Calculations on the (100) facet of tetragonal CoPt₂Ni in #139 (7.5 Å thick) with DFT-PBEsol yield a total magnetic moment per atom of 0.8 μ_B/atom.
With OFR2, we obtain for Br replacing S (BrS) in cubic Np₄SO₃ in #221 (on 1 of 4 sublattice sites) (remark: doubtful) an electronic DOS in a window of about ±0.4 eV centered on the Fermi energy of 1.602 states/eV per atom and a spin polarization near the Fermi level of 69.16 %.
With HSE06+D3(BJ), we obtain for an isolated sheet of monoclinic ZrTiSe₂Te₂ in #6 (2-layer-thick film) a work function of 5.0 eV.
With DFT-r2SCAN, we obtain for Zn replacing Cu (ZnCu) in tetragonal ZrCuGeAs in #129 (on 1 of 8 sublattice sites) a unit-cell parameter a of 3.715 Å, a unit cell dimension c of 9.721 Å, an average nearest-neighbor distance at the 8-coordinate dopant site of 2.586 Å and a change in average atomic volume of 0.731 %.